NaBeP (P4/nmm); PBEsol; static dielectric constant 13
θ-alumina, +1% (001) biaxial strain; r2SCAN; static dielectric constant 8 [observed: unstrained Al2O3 (phase not stated): static permittivity = 9.4 (at 0.1 GHz)]
Ba2BiSbO6 (R-3), +1% (0001) biaxial strain; PBEsol; static dielectric constant 33
RbMgTlF4 (I4mm); r2SCAN; static dielectric constant 14
Sr2SnSe3 (P-3m1); PBEsol (remark: doubtful); static dielectric constant 27
calcium peroxide (Pna21), -3% (001) biaxial strain; r2SCAN; static dielectric constant 9
gallium niobate (C2/m), -0.75% (001) biaxial strain; PBEsol; static dielectric constant 15
Cu2SiS2Te (Imm2), at 12 GPa; r2SCAN (remark: doubtful); static dielectric constant 11
Pb3S2Br2 (C2/m); PBEsol (remark: doubtful); static dielectric constant 36
CaIrO3-type magnesium metasilicate, +2% strain along [010], no Poisson relaxation; r2SCAN+D4; static dielectric constant 15 [observed: unstrained MgSiO3 (phase not stated): static permittivity = 6 (ceramic, at 1 MHz)]
La2NbAsO8 (I-4m2), +1% (100) biaxial strain; PBEsol; static dielectric constant 13
CdHe2SnF6 (Fm-3m); r2SCAN; static dielectric constant 5
Cs2HOCl (P21/m), on the lattice of Rb2HOCl; PBEsol; static dielectric constant 7
Th2NAsO (P3m1); PBEsol (remark: doubtful); static dielectric constant 26
CaAg2S2 (P-3m1); PBEsol (remark: doubtful); static dielectric constant 16
LiLuC2O6 (R-3); PBEsol; static dielectric constant 12
CaPdF6 (Fm-3m), +3% biaxial strain in the (111) plane; r2SCAN; static dielectric constant 5
Rb2SrCd2S4 (C2/m); PBEsol; static dielectric constant 11
Ga2SeTe2 (Imm2), +3% (001) biaxial strain; PBEsol (remark: doubtful); static dielectric constant 14
Sr2ScO3Cl (P4/nmm), -1.5% uniaxial strain along [110]; PBEsol; static dielectric constant 30
silver indium telluride (I-42m), +1% (110) biaxial strain; GAM (remark: doubtful); static dielectric constant 11 [observed: unstrained AgInTe2 (I-42d): static permittivity = 8.1 (300 K, E perpendicular to [111])]
Mg4ZnCdO6 (C2/m); r2SCAN; static dielectric constant 15
beta-Y2Si2O7 (C2/m), +0.75% biaxial strain in the (100) plane; r2SCAN; static dielectric constant 9
LiYPtSn (F-43m); PBEsol; static dielectric constant 25
ScBiS3 (P21/m); PBEsol (remark: doubtful); static dielectric constant 29
AgCNS (C2/c), +4.5% shear strain between [010] and [100]; PBEsol; static dielectric constant 13
BaAlGaSe4 (Ama2), -1.5% uniaxial strain along [001]; PBEsol; static dielectric constant 10
Zn5SeS3Te (Cm); PBEsol (remark: doubtful); static dielectric constant 10
Ba2Bi2O2S3 (C2/m), -2.25% (100) biaxial strain, out-of-plane dimension fixed; r2SCAN; static dielectric constant 37
hafnium oxide (Pmn21), +3.38% shear, axes [100] and [010]; r2SCAN+D3(BJ)-ATM; static dielectric constant 20 [observed: HfO2 (phase not stated): static permittivity = 25 (gate dielectric)]
lanthanum yttrium sulfide (Cmcm); r2SCAN; static dielectric constant 18
RbLiZrF6 (P312); PBEsol; static dielectric constant 6